crystal  symmetry  case  theory  result
Ba4PbAt4  -  (001) thin film, ≈11-Å-thick layer with the outermost At substituted by Br, indices in the ordered crystal's lattice basis  DFT (PBEsol)  ⟨d_NN⟩ 3.313 Å; thickness excluding van der Waals radii 7.853 Å; nearest-neighbour distance from a substitution site to the rest of the slab 3.174 Å
(110) Ti2FeCoSb2 surface  No. 122  4.1 Å thick film  DFT (r2SCAN)  total magnetic moment per atom 0.2 Bohr magnetons per atom